DFT results

Within r2SCAN-D4//ωB97X-D3(BJ), the IrCl₂···SiH₃Cl product complex formed by gas-phase abstraction from IrCl₃ by SiH₃ (on the quartet potential energy surface) (remark: not checked against measurements; strong spin-orbit coupling is left out) is found to have an enthalpy at 298 K relative to the separated reactants of -203.9 kJ/mol.
the reactant complex of the gas-phase reaction Al(CH3CH(CH3)O)(CH3)2 + Si(OH)(OSiH3)3 → Al(OSi(OSiH3)3)(CH3)2 + CH3CH(CH3)OH (singlet; second reactant: a molecular model of a lone silanol; surface modeled: silica) was studied in ωB97M-V//ωB97X-D3(BJ) (remark: not checked against measurements), where its enthalpy at 298 K relative to the separated reactants equals -99.3 kJ/mol.
Within PW6B95-D3(BJ)//ωB97X-D3(BJ), the reactant complex of the gas-phase oxidative addition Ir(acac) + CH3OH → IrH(CH3O)(acac) (singlet; acac: acetylacetonate) (remark: not checked against measurements) is found to have an enthalpy at 298 K relative to the separated reactants of -113.2 kJ/mol.
Within PW6B95-D3(BJ)//ωB97X-D3(BJ), an intermediate of the gas-phase ligand exchange RhCp(CO)2 + AlH3 → RhH(CO)2 + AlH2Cp (singlet, with both the old and the new bonds, off the path) (remark: not checked against measurements) is found to have an enthalpy at 298 K relative to the separated reactants of -55.2 kJ/mol.
Within PW6B95-D3(BJ)//ωB97X-D3(BJ), the reactant complex of the gas-phase oxidative addition Rh(hfac)(CO) + NH3 → RhH(hfac)(NH2)(CO) (singlet; hfac: hexafluoroacetylacetonate) (remark: not checked against measurements) is found to have an enthalpy at 298 K relative to the separated reactants of -170.9 kJ/mol.
Within PW6B95-D3(BJ)//ωB97X-D3(BJ), the reactant complex of the gas-phase abstraction RhCl3 + H → RhCl2 + HCl (doublet) (remark: not checked against measurements; a ground state's spin is unsure) is found to have an enthalpy at 298 K relative to the separated reactants of -246.9 kJ/mol.
the product complex of the gas-phase ligand exchange WOCl4 + Al(C2H5)3 → WO(C2H5)Cl3 + Al(C2H5)2Cl (singlet) was studied in ωB97M-V//ωB97X-D3(BJ) (remark: not checked against measurements), where its enthalpy at 298 K relative to the separated reactants equals -168.1 kJ/mol.
the reactant complex (RC) of the oxidative addition Co(CO)₃(g) + HCl(g) → CoHCl(CO)₃(g) (multiplicity: doublet) was studied in PBE0-D3(BJ)//ωB97X-D3(BJ) (remark: not checked against measurements), where its enthalpy at 298 K relative to the separated reactants equals -14.7 kJ/mol.